HSE06-D3(BJ)//r²SCAN+rVV10 gives the reaction [C7H17NO2Si]H* + MoO2Cl2 → [C7H17NO2Si]MoO2Cl* + HCl at a full inhibitor layer of (3-aminopropyl)triethoxysilane (bound by APTES + H* → SiC7H18NO2* + C2H6O; 1.4 per nm²), less one molecule per cell, on amorphous SiO2 film surface with an areal OH density of 4.1/nm² (1.45 nm² supercell) (remark: not checked against measurements; one patch of a glass that a learned potential made; the slab has a lower form) a ΔETS (vs. separated reactants) of 0.12 eV, an activation barrier relative to the adsorbed state of 1.35 eV, a ΔEr for forming the adsorbed products from the non-interacting reactants of -0.07 eV and a ΔE_rxn (separated reactants → separated products) of 0.24 eV.